Simulation summary

HSE06+SOC predicts that electrons in CaSn4Se5 in Immm has a (PF/τ)_max (600 K, abs(S) ≥ 100 μV/K) of 20 ×10¹⁰ W/(m K² s) and a (PF/τ)_max (900 K, abs(S) ≥ 100 μV/K) of 39 ×10¹⁰ W/(m K² s).